{"compound": "amorphous InGaZnO4 (cooled at 3 K/ps)", "system": "Ga atom (neighbours O at 1.81, 1.82, 1.83 and 1.87 Å; nearest metal In at 2.97 Å; 3.51 Å from the defect) at interstitial H (charge 0; as H on metal; nearest metals Zn at 1.7 Å, Ga at 2.1 Å, Zn at 2.8 Å, Ga at 3.2 Å and In at 3.4 Å)", "method": "LAK on r²SCAN geometries", "remark": "a learned potential made the glass; the isotropic part lacks core polarization; this form is never the stable one in HSE06", "isotropic average Tr(A)/3 of the ⁶⁹Ga hyperfine tensor [MHz]": -20.3, "smallest-magnitude principal value of the ⁶⁹Ga hyperfine tensor [MHz]": -15.7, "⁶⁹Ga HFC tensor principal value of intermediate magnitude [MHz]": -22.5, "principal ⁶⁹Ga hyperfine coupling constant of largest magnitude [MHz]": -22.8}
{"compound": "amorphous Ga₂O₃ (a-Ga₂O₃)", "system": "Ga atom (neighbours O at 1.79, 1.84, 1.87 and 1.87 Å; nearest metal Ga at 2.75 Å; 2.57 Å from the defect) at interstitial H (charge 0; as unbonded H; nearest metals Ga at 2.6 Å, Ga at 2.9 Å, Ga at 2.9 Å, Ga at 2.9 Å and Ga at 3.0 Å)", "method": "r²SCAN", "remark": "a learned potential made the glass; the structure isn't a minimum in HSE06; this method's Ga and In couplings were 30 to 70% too small in two measured radicals; the isotropic part lacks core polarization; this form is never the stable one in HSE06", "isotropic average Tr(A)/3 of the ⁶⁹Ga hyperfine tensor [MHz]": -40.9, "smallest-magnitude principal value of the ⁶⁹Ga hyperfine tensor [MHz]": -39.0, "⁶⁹Ga HFC tensor principal value of intermediate magnitude [MHz]": -41.3, "principal ⁶⁹Ga hyperfine coupling constant of largest magnitude [MHz]": -42.4}